Ge on Ga's site next to a vacancy of N in wurtzite GaN (P63mc) (net spin 0 μB at charge +2 and 1 μB at charge +1, in a metastable form at charge +1) was studied in r2SCAN + one-dimensional multiphonon theory with HSE06 coupling (remark: the pair isn't bound at some charges; such values missed their lab check badly, and real capture can be far faster), where its direct multiphonon hole capture cross-section at 300 K, charge state +1 equals 4.4e-20 cm².

Within DD-r2SCAN + one-dimensional multiphonon theory with HSE06 coupling, titanium replacing cadmium in zinc-blende cadmium telluride (net spin 1 μB at charge +1 and 2 μB at charge 0) (remark: other routes probably dominate; such values missed their lab check badly, and real capture can be far faster) is found to have a direct NMP electron capture cross section, 300 K, charge state +1 of 6.1e-24 cm².

Co on Si's site in 3C-SiC (F-43m) (net spin 0 μB at charge +1 and 1 μB at charge 0) was studied in HISS + one-dimensional multiphonon theory with HSE06 coupling (remark: from an extrapolated curve; other routes probably dominate; such values missed their lab check badly, and real capture can be far faster), where its direct NMP electron capture cross section, 300 K, charge state +1 equals 4e-22 cm².

Re on Ti's site in rutile TiO2 (P42/mnm) (net spin 2 μB at charge +1 and 3 μB at charge 0, in a metastable form at charge +1) was studied in HISS + one-dimensional multiphonon theory with HSE06 coupling (remark: the carrier changes its orbital on the way; depends on the cell's size; the host also self-traps holes; from an extrapolated curve; such values missed their lab check badly, and real capture can be far faster), where its direct multiphonon hole capture cross-section at 300 K, charge state 0 equals 1.3e-21 cm².

Osmium replacing aluminum in wurtzite aluminum nitride (P6₃mc) (net spin 2 μB at charge -1 and 3 μB at charge -2) was studied in DD-r2SCAN + one-dimensional multiphonon theory with HSE06 coupling (remark: a lower electronic state was found; the carrier changes its orbital on the way; such values missed their lab check badly, and real capture can be far faster), where its direct NMP electron capture cross section, 300 K, charge state -1 equals 2.5e-17 cm².

Within DD-r2SCAN + one-dimensional multiphonon theory with HSE06 coupling, interstitial C in C (Fd-3m) (net spin 1 μB at charge -1 and 0 μB at charge -2, in a metastable form at charge -2) (remark: one charge would lose its carrier to a band; such values missed their lab check badly, and real capture can be far faster) is found to have a direct NMP electron capture cross section, 300 K, charge state -1 of 7.8e-20 cm².

The nitrogen interstitial neighboring carbon on a lattice site in diamond cubic silicon (Fd-3m) (net spin 1 μB at charge 0 and 0 μB at charge -1) was studied in r2SCAN + one-dimensional multiphonon theory with HSE06 coupling (remark: such values missed their lab check badly, and real capture can be far faster), where its direct NMP electron capture cross section, 300 K, charge state 0 equals 1.2e-14 cm².

Se on O's site in monoclinic ZrO2 (P21/c) (on the O site with 3 Zr neighbours at a mean 2.09 Å, net spin 0 μB at charge +8 and 1 μB at charge +7) was studied in HSE06 + one-dimensional multiphonon theory (remark: it has rearranged away from the named sites; one charge is never the lowest (negative U); an unsure charge correction; other routes probably dominate; depends on where the coupling is taken; such values missed their lab check badly, and real capture can be far faster), where its direct NMP electron capture cross section, 300 K, charge state +8 equals 6.4e-23 cm², its direct NMP electron capture cross section, 150 K, charge state +8 equals 2.1e-23 cm², its direct NMP electron capture cross section, 450 K, charge state +8 equals 4e-22 cm², its electron capture coefficient Cn at 300 K by direct multiphonon capture, initial charge state +8 equals 4.3e-16 cm³/s and its Eσ for electron capture near 300 K, initial charge state q = +8 equals 0.09 eV.